| Formula | Space group | Case | Theory | Remark | Result |
|---|---|---|---|---|---|
| thermal ALD of Ir on Ir(100) from Ir(hfac)(CO)2, then NH3 | - | doses: 10 Pa for 2 s then 100 Pa for 10 s, with 5 s purges, hfac: hexafluoroacetylacetonate | a mean-field microkinetic model on r2SCAN+rVV10//rev-vdW-DF2 (worse than guessing on published processes) | this model missed its lab check; the model has no sink for the precursor's carbon, so any that stays limits growth; self-limited growth | net Ir loading per cycle at T = 400 °C 0.45 atoms/nm² |
| BiSbTe3 | P2/m, No. 10 | Cd(Bi), alloy with an ordered atomic arrangement | DFT-HSE06 | - | minimum Cd–Te interatomic distance in charge state -1 2.94 Å; off-center displacement of Cd (charge state -1) 0.10 Å |
| Si on Ga's site with added H near the interface of pseudomorphic Al0.25Ga0.75N on GaN(0001) | - | 4.2 Å into the Al0.25Ga0.75N from interface 1, the Ga face, (0001), of GaN against Al0.25Ga0.75N | HISS | one site in one model; the passivant doesn't stay bonded at the defect; not checked against measurements | binding energy of H relative to a free H atom (positive if bound), charge state +1 before and after binding -0.69 eV |
| non-crystalline Ga2O3 | - | O atom (bonded to 3 Ga at 1.87 to 2.10 Å), quenched structure 6, no defects | DFT-r2SCAN | such values missed their lab check; a learned potential made the glass | ¹⁷O quadrupolar coupling constant C_Q 4.15 MHz; asymmetry ηQ of the quadrupole coupling tensor 0.29 |
| anatase TiO2 with 1 In for Ti and 1 P for Ti in 16 formula units | - | lowest arrangement found, stress-free, space group Pm, the ideal anatase cell's axes a ≤ b | r2SCAN+rVV10 | this method missed its lab check; the cell is polar, so this may be a frozen ferroelectric's response | soft-mode frequency (E ∥ a) 33 1/cm; frequency of the b-polarised soft phonon 104 1/cm; soft phonon frequency for polarization along c 307 1/cm; Δε_soft/ε_ion along a 0.13; soft-mode fraction of the ionic dielectric constant along b 0.10; fraction of the c-axis ionic permittivity due to the soft mode 0.14 |
| reaction Mo((CH3)3CN)2(N(CH3)2)2* → Mo((CH3)3CN)2(CH3NCH2)(N(CH3)2)* + H* on Si-terminated tetragonal MoSi2(112) precovered with 1.8 (CH3)3CN per nm² | - | lateral cell area: 1.65 nm² | harmonic transition-state theory on optB88-vdW//rev-vdW-DF2 | the same calculation in rev-vdW-DF2 missed its lab check on clean surfaces' barriers; the surface itself rearranges; the barrier may be far too high, as the path may not begin at the reactant's lowest pose; only an estimate, as no saddle converged; may be too fast, as any rise to the separated fragments isn't counted | 200 °C forward rate constant, log10(k/s⁻¹) 5.3; 300 °C forward rate constant, log10(k/s⁻¹) 6.7; 400 °C forward rate constant, log10(k/s⁻¹) 7.7 |
| α-cristobalite SiO2(101) with a single-silanol density of 4.9 nm⁻² | - | band of the O-H stretch of weakly hydrogen-bonded OH bonded to Si (the higher in wavenumber of 2 such; 2 modes per cell) at the reacting site before the step O-H* + SiMe3(OMe) → O-SiMe2(OMe)* + CH4, A_cell = 1.6 nm² | rev-vdW-DF2 | not checked against measurements | IIR per cell (E ⊥ surface) 5.0 km/mol |
| AlN(10-10) with NH2 and H coadsorbed one per site on all first-layer Al and N atoms respectively | - | band of the symmetric Hf-N stretch of NH2 bonded to Hf (one mode per cell) at the reacting site after the step N-H* + N-Hf(NH2)3* → (N)2Hf(NH2)2* + NH3 (earlier: HfCl4 binds at N-H and loses Cl as HCl, then NH3 replaces the grafted group's Cl with NH2, releasing HCl (three times)), A_cell = 0.9 nm² | DFT-PBEsol | the product may have lower forms; less sure, as it couples to atoms that were held | harmonic frequency 565 1/cm |
| β-Si3N4(0001) surface with 6.0 OH and 6.0 NH groups per nm² | - | Hf atom (in C11H24HfN3; bonded to 3 N and 5 C, and to O of the surface) of reacted HfCp(NMe2)3 (turned into C11H24HfN3 (with H from the slab, on O)), surface concentration Γ = 0.67 nm⁻² | HSE06 ΔSCF on r2SCAN+rVV10 geometries | its lab check passed, but had no case like this; the surface is metastable, as it has a lower form; its calibration, in a metal, may not carry over; other products may be lower; less sure for a transition metal in a compound | BE(Hf 4f7/2) relative to E_vac of the surface prior to adsorption (single-line experimental calibration) 21.09 eV |
| diamond-cubic germanium | - | F(i)-V(Ge), at the measured lattice, charge 0, spin 1/2, about Cs symmetry, nucleus: Ge with 4 Ge at 2.45 Å, 6.15 Å from the atom with the most spin | DFT-HSE06 | sensitive to the k-mesh | site spin magnetisation (Voronoi-cell integration) 0.024 electrons; PAW-sphere s spin population of the atom 0.003 electrons; Np↑ − Np↓ in the atom's PAW sphere 0.012 electrons; integrated d spin density inside the atomic PAW sphere 0.001 electrons |
| amorphous In-Ga-Zn oxide (In:Ga:Zn = 5:1:6) | - | O atom (bonded to 3 In and 1 Zn at 2.03 to 2.20 Å), defect-free, quenched sample 5 | DFT-r2SCAN | such values missed their lab check; a learned potential made the glass | ¹⁷O quadrupolar coupling constant C_Q 1.80 MHz; asymmetry ηQ of the quadrupole coupling tensor 0.06 |
| a-In-Zn-O (cation ratio In:Zn = 1:5) | - | Zn atom (bonded to 4 O at 1.92 to 2.44 Å), quenched structure 3, no defects | DFT-r2SCAN | such values missed their lab check; a learned potential made the glass | nuclear quadrupole coupling constant C_Q of ⁶⁷Zn 42.1 MHz; asymmetry ηQ of the quadrupole coupling tensor 0.20 |